First-principles data

* Hf₂CuAu (space group P4mm, tetragonal): DFT (r2SCAN) Hf 5d partial density of states at the Fermi level per eV per Hf atom 0.64, Cu 3d partial density of states at the Fermi level per eV per Cu atom 0.046, Au 5d partial density of states at the Fermi level per eV per Au atom 0.047
* Y₄AgTe₂Se (space group P2/m, monoclinic): r²SCAN+rVV10 Ag 4d partial density of states at the Fermi level per eV per Ag atom 0.046, Y 4d partial density of states at the Fermi level per eV per Y atom 0.90, Te 5s partial density of states at the Fermi level per eV per Te atom 0.005, Te 5p partial density of states at the Fermi level per eV per Te atom 0.12, Se 4p partial density of states at the Fermi level per eV per Se atom 0.054